Simulation summary

We ran r²SCAN+U on Pt2CdCuO6 (space group Cmmm) and found that its enthalpy of formation is -0.93 eV atom⁻¹. When HfPt2 (space group Fm-3m) is calculated with r2SCAN, the enthalpy of formation is -0.80 eV atom⁻¹. When AlLiAs2 (space group Pca21) is calculated with r²SCANh, the enthalpy of formation is -0.46 eV atom⁻¹. When HfGeTe (space group P4/nmm) is calculated with r²SCAN+rVV10, the enthalpy of formation is -0.77 eV atom⁻¹. We ran r2SCAN on Mg2ZnGa4 (space group I4/mmm) and found that its enthalpy of formation is -0.12 eV atom⁻¹. We ran r²SCAN+rVV10 on Ga2AuAgTe4 (space group I-42m) and found that its enthalpy of formation is -0.23 eV atom⁻¹. When V6SiAs (space group Pm-3) is calculated with r2SCAN, the enthalpy of formation is -0.53 eV atom⁻¹. We ran r2SCAN on Be2V4C5 (space group R-3m) and found that its enthalpy of formation is -0.40 eV atom⁻¹. We ran r²SCANh on In2BaO4 (space group Pna21) and found that its enthalpy of formation is -2.06 eV atom⁻¹. In the lab, MnTe (P63/mmc) shows a formation enthalpy of -26.6 kcal/mol (298 K, calorimetry). We ran r2SCAN on α-manganese monotelluride (space group P63/mmc) and found that its enthalpy of formation is -0.56 eV atom⁻¹. When WTa2B2 (space group P4/mbm) is calculated with r2SCAN, the enthalpy of formation is -0.73 eV atom⁻¹. We ran r²SCAN+rVV10 on BeMg3Te4 (space group P-43m) and found that its enthalpy of formation is -0.85 eV atom⁻¹. When BePd2S3 (space group I-4m2) is calculated with r2SCAN, the enthalpy of formation is -0.71 eV atom⁻¹. When Al3Y3La3LiSe14 (space group P3) is calculated with r²SCAN+rVV10, the enthalpy of formation is -1.84 eV atom⁻¹. We ran PBEsol on SrRhGa2Al4 (space group P4/mmm) and found that its enthalpy of formation is -0.55 eV atom⁻¹. When Ga2CaTe2S2 (space group R-3m) is calculated with HSE06+D3, the enthalpy of formation is -1.08 eV atom⁻¹. When PdBr2 (P21/c) is measured, the formation enthalpy is -104.2 kJ/mol (298 K). When palladium dibromide (PdBr2) (space group P21/c) is calculated with r2SCAN, the enthalpy of formation is -0.43 eV atom⁻¹. When AlBO3 (space group Cc) is calculated with r2SCAN, the enthalpy of formation is -2.83 eV atom⁻¹. When Ir5Tl3Te10 (space group C2/m) is calculated with r2SCAN, the enthalpy of formation is -0.28 eV atom⁻¹. When In2GeSe (space group I-42d) is calculated with r²SCAN+rVV10, the enthalpy of formation is -0.31 eV atom⁻¹. When Ge7AsTe6 (space group R-3) is calculated with revTPSS, the enthalpy of formation is -0.05 eV atom⁻¹. We ran r²SCAN+rVV10 on Li4Tl(CN2)2(NH2) (space group Cmm2) and found that its enthalpy of formation is -0.56 eV atom⁻¹. We ran r²SCAN+U on Ti4Cu3Li2Na3O12 (space group Cmcm) and found that its enthalpy of formation is -2.46 eV atom⁻¹. We ran r2SCAN on Zr3AlC2 MAX phase (space group P63/mmc) and found that its enthalpy of formation is -0.85 eV atom⁻¹. We ran r²SCAN+rVV10 on LuZnHfN3 (space group P63mc) and found that its enthalpy of formation is -1.55 eV atom⁻¹. We ran r2SCAN on ZnCa3O (space group Pm-3m) and found that its enthalpy of formation is -1.33 eV atom⁻¹. When ordered Ba0.5Ca0.5CdSnP2 (space group R3m) is calculated with r2SCAN, the enthalpy of formation is -0.64 eV atom⁻¹. When gadolinium metaborate (GdB3O6) (space group P-6c2) is calculated with r2SCAN, the enthalpy of formation is -2.84 eV atom⁻¹. We ran r²SCAN0 on Rb3TaO5 (space group P21/c) and found that its enthalpy of formation is -2.09 eV atom⁻¹. When Hf2MgS4 (space group Fd-3m) is calculated with r2SCAN, the enthalpy of formation is -1.65 eV atom⁻¹. We ran r2SCAN on ZnNb3Zr (space group P4mm) and found that its enthalpy of formation is -0.10 eV atom⁻¹. We ran r²SCAN+rVV10 on LiBiTe2 (space group Fd-3m) and found that its enthalpy of formation is -0.60 eV atom⁻¹.